According to DFT (PBEsol), YScO₂ in R3̄m has a cell volume per atom of 16.4 Å3/atom.

According to r2SCAN meta-GGA, pyrochlore Y2Hf2O7 in Fd-3m has a cell volume per atom of 13.0 Å3/atom.

According to HSE06 hybrid DFT, SrCa₂P₂ in P3̄m1 has a cell volume per atom of 28.6 Å3/atom.

According to r2SCAN meta-GGA, ThIr₂Si₂ in P4/nmm has a cell volume per atom of 17.3 Å3/atom.

At the r2SCAN+rVV10 level, GeTe3 in P1 shows a cell volume per atom of 31.1 Å3/atom.

According to r2SCAN meta-GGA, Sr₃Cu₂Fe₂O₅Se₂ in I4/mmm has a cell volume per atom of 15.1 Å3/atom.

According to r2SCAN+rVV10, Ti3Zn2O in P4132 has a cell volume per atom of 13.0 Å3/atom.

At the r2SCAN meta-GGA level, Sc₂Co₁₂P₇ in P6̄ shows a cell volume per atom of 11.3 Å3/atom.

At the r2SCAN meta-GGA level, Cu₁₉Ge in P4/mmm shows a cell volume per atom of 11.6 Å3/atom.

At the HSE06 hybrid DFT level, MgScAlO4 in P2/m shows a cell volume per atom of 10.7 Å3/atom.

According to r2SCAN meta-GGA, Ba3GaO in Pm-3m has a cell volume per atom of 32.0 Å3/atom.

According to r2SCAN meta-GGA, Sm₃SbO₇ in Cmcm has a cell volume per atom of 14.0 Å3/atom.

According to r2SCAN meta-GGA, Ir₂Ge₃ in R3̄c has a cell volume per atom of 18.0 Å3/atom.

At the r2SCAN+rVV10 level, RaTiO₃ in R3m shows a cell volume per atom of 13.7 Å3/atom.

At the r2SCAN+rVV10 level, CuZn₃AlS₅ in P1 shows a cell volume per atom of 18.9 Å3/atom.

At the HSE06 hybrid DFT level, Ca₅Ta₄O₁₅ in P3̄c1 shows a cell volume per atom of 12.6 Å3/atom.